{"formula": "FeRh2In", "sg": "Pm-3m", "xc": "r²SCAN", "D(E) averaged from about 0.4 eV below to about 0.4 eV above EF [states/eV per atom]": 0.587, "spin polarization near the Fermi level [%]": -47.06, "highest spin moment of any atom [Bohr magnetons]": 3.441, "total energy with respect to the Fm-3m-ordered phase [meV per atom]": -6.279}
{"formula": "V2Sn3Se10 (vanadium tin selenide)", "sg": "P-3m1", "case": "at a pressure of 2 GPa", "xc": "r²SCAN", "D(E) averaged from about 0.4 eV below to about 0.4 eV above EF [states/eV per atom]": 0.386, "spin polarization near the Fermi level [%]": 72.97, "highest spin moment of any atom [Bohr magnetons]": 1.583}